[r2SCAN] HfNiCuZn (F-43m): wavelength at the reflectance minimum = 450 nm, reflectivity at the bottom of the spectral dip = 31 %
[r²SCAN+rVV10] BaZrSb2 (R-3m, rhombohedral): wavelength at the reflectance minimum = 560 nm, reflectivity at the bottom of the spectral dip = 31 %
[r2SCAN] NiAuSe2 (R-3m, rhombohedral): wavelength at the reflectance minimum = 440 nm, reflectivity at the bottom of the spectral dip = 31 %
[r2SCAN] ZrTiNi2 (R-3m): wavelength at the reflectance minimum = 420 nm, reflectivity at the bottom of the spectral dip = 45 %
[r2SCAN] TiCoPdSn (F-43m): wavelength at the reflectance minimum = 500 nm, reflectivity at the bottom of the spectral dip = 39 %
[r2SCAN] La5AuAl19 (I4mm, tetragonal): wavelength at the reflectance minimum = 520 nm, reflectivity at the bottom of the spectral dip = 58 %
[r2SCAN] VCoGa2 (P4/mmm): wavelength at the reflectance minimum = 420 nm, reflectivity at the bottom of the spectral dip = 40 %
[r2SCAN] Ba2Pd2Cu (Immm, orthorhombic): wavelength at the reflectance minimum = 540 nm, reflectivity at the bottom of the spectral dip = 40 %
[r2SCAN] SrPtCuSb2 (P4/nmm, tetragonal): wavelength at the reflectance minimum = 570 nm, reflectivity at the bottom of the spectral dip = 30 %
[r2SCAN] Zr2Cu2Si3 (Cmcm, orthorhombic): wavelength at the reflectance minimum = 740 nm, reflectivity at the bottom of the spectral dip = 50 %
[r2SCAN] SrMgAgAl2 (Imm2, orthorhombic): wavelength at the reflectance minimum = 700 nm, reflectivity at the bottom of the spectral dip = 54 %
[r2SCAN] Nb2Ru5Ge (Pbam): wavelength at the reflectance minimum = 620 nm, reflectivity at the bottom of the spectral dip = 56 %
[r2SCAN] Ta2RuSi2 (P4/mbm, tetragonal): wavelength at the reflectance minimum = 740 nm, reflectivity at the bottom of the spectral dip = 48 %
[r2SCAN] MgNiSn3 (C2/m, monoclinic): wavelength at the reflectance minimum = 440 nm, reflectivity at the bottom of the spectral dip = 60 %
[r2SCAN] HfNiIr2 (P4/mmm, tetragonal): wavelength at the reflectance minimum = 580 nm, reflectivity at the bottom of the spectral dip = 49 %
[r2SCAN] LaRhPd (Imma, orthorhombic): wavelength at the reflectance minimum = 490 nm, reflectivity at the bottom of the spectral dip = 51 %